1. Zn3PCl3 [Pm]: DFT-r2SCAN direction-averaged hole mass mh (harmonic mean) 0.421 m_e
2. tetragonal LiAgGa2Se4 [I-4, #82]: DFT (LDA) direction-averaged hole mass mh (harmonic mean) 0.356 m_e, largest normal-mode wavenumber at the simulation cell's Brillouin-zone center 360.4 1/cm
3. orthorhombic Hf2PbGeO8 [Cmmm, #65]: DFT-r2SCAN direction-averaged hole mass mh (harmonic mean) 1.950 m_e
4. hexagonal ScInO2 [P63/mmc, #194]: DFT-PBEsol direction-averaged hole mass mh (harmonic mean) 0.361 m_e
5. Ba2ScFeO6 [Fm-3m]: LAK (remark: not the ground state; doubtful) direction-averaged hole mass mh (harmonic mean) 1.364 m_e
6. monoclinic CsRb3AuI2Cl [Pm, #6]: DFT-r2SCAN (remark: doubtful) direction-averaged hole mass mh (harmonic mean) 2.116 m_e
7. Sr2ScSbO6 [Fm-3m]: DFT (LDA) direction-averaged hole mass mh (harmonic mean) 1.092 m_e, modulus of rigidity (Hill average) 104.2 GPa, Young's modulus (Voigt–Reuss–Hill average) 259.9 GPa, elastic tensor component C11 343.0 GPa, elastic tensor component C12 85.47 GPa, elastic tensor component C44 90.38 GPa
8. rhombohedral SnZrCl6 [R-3, #148]: WC (remark: doubtful) direction-averaged hole mass mh (harmonic mean) 1.428 m_e
9. tetragonal Ti3Pt3Ge2Sn [I-4m2, #119]: DFT-PBEsol direction-averaged hole mass mh (harmonic mean) 0.672 m_e, modulus of rigidity (Hill average) 63.03 GPa, Young's modulus (Voigt–Reuss–Hill average) 167.3 GPa, elastic tensor component C11 256.0 GPa, elastic tensor component C12 95.93 GPa
10. monoclinic GaSc3Se3Te3 [Pm, #6]: r²SCAN+rVV10 direction-averaged hole mass mh (harmonic mean) 0.539 m_e
11. rhombohedral Na2SrPbBr6 [R3, #146]: DFT (LDA) direction-averaged hole mass mh (harmonic mean) 1.863 m_e
12. Rb2TlSbO4 [Imm2]: DFT (LDA) direction-averaged hole mass mh (harmonic mean) 0.983 m_e
13. orthorhombic Rb2MgO2 [Ibam, #72]: AM05 direction-averaged hole mass mh (harmonic mean) 2.101 m_e
14. trigonal NaSnGaF6 [P312, #149]: DFT-PBEsol direction-averaged hole mass mh (harmonic mean) 1.046 m_e, modulus of rigidity (Hill average) 18.71 GPa, Young's modulus (Voigt–Reuss–Hill average) 50.78 GPa, elastic tensor component C11 88.79 GPa, elastic tensor component C12 57.79 GPa
15. Ba4CaTe5 [R-3m]: DFT-r2SCAN direction-averaged hole mass mh (harmonic mean) 0.507 m_e
16. monoclinic Y2BiSbTe6 [Pm, #6]: DFT (LDA) direction-averaged hole mass mh (harmonic mean) 0.377 m_e
17. rhombohedral MgIn2TiO6 [R3, #146]: DFT-r2SCAN direction-averaged hole mass mh (harmonic mean) 2.327 m_e
18. tetragonal CaMg2NP [P4/mmm, #123]: DFT-r2SCAN direction-averaged hole mass mh (harmonic mean) 0.203 m_e, median photon energy of the optical transitions 4.115 eV
19. monoclinic Bi3ScS3Te3 [Pm, #6]: r²SCAN+D3(BJ) direction-averaged hole mass mh (harmonic mean) 0.291 m_e
20. orthorhombic Na2GeBr4 [Cmmm, #65]: MS1 (remark: doubtful) direction-averaged hole mass mh (harmonic mean) 1.725 m_e
21. rhombohedral KLa2FeO6 [R-3, #148]: DFT-r2SCAN direction-averaged hole mass mh (harmonic mean) 1.841 m_e, maximum local spin moment 2.521 Bohr magnetons
22. Zn3CdIn2P2N8 [P1]: r²SCAN+D4 direction-averaged hole mass mh (harmonic mean) 1.019 m_e
23. K2OsO2Br2Cl2 [Fmmm]: DFT (LDA) (remark: doubtful) direction-averaged hole mass mh (harmonic mean) 1.673 m_e
24. CdPb3Se3Te [R3m]: PBEsol+U direction-averaged hole mass mh (harmonic mean) 0.448 m_e
25. Li2TaNbSe6 [R3]: DFT-PBEsol direction-averaged hole mass mh (harmonic mean) 0.347 m_e, modulus of rigidity (Hill average) 13.16 GPa, Young's modulus (Voigt–Reuss–Hill average) 36.26 GPa, largest normal-mode wavenumber at the simulation cell's Brillouin-zone center 317.5 1/cm, mixing energy relative to LiTaSe3 and LiNbSe3 in the R3c structure -0.486 meV atom⁻¹, VRH Poisson's ratio 0.378
26. monoclinic Rb2AcBiS4 [P2/m, #10]: DFT-PBEsol direction-averaged hole mass mh (harmonic mean) 0.733 m_e, modulus of rigidity (Hill average) 21.65 GPa, Young's modulus (Voigt–Reuss–Hill average) 54.88 GPa, VRH Poisson's ratio 0.267, longitudinal wave velocity of the polycrystalline aggregate 3.657 km s⁻¹
27. cubic LiNbIrIn [F-43m, #216]: BEEF-vdW direction-averaged hole mass mh (harmonic mean) 0.261 m_e
28. hexagonal NaKTe [P-62m, #189]: DFT-r2SCAN direction-averaged hole mass mh (harmonic mean) 0.952 m_e
29. rhombohedral Al5N2P3 [R3m, #160]: GAM direction-averaged hole mass mh (harmonic mean) 0.447 m_e
30. trigonal Mg2BeZn3Te6 [P3m1, #156]: DFT-r2SCAN direction-averaged hole mass mh (harmonic mean) 0.350 m_e
31. trigonal Ba3Ga2WO9 [P-3m1, #164]: DFT-PBEsol (remark: doubtful) direction-averaged hole mass mh (harmonic mean) 1.236 m_e
32. orthorhombic ordered Ca0.75Sr0.25O [Cmmm, #65]: DFT-r2SCAN direction-averaged hole mass mh (harmonic mean) 0.887 m_e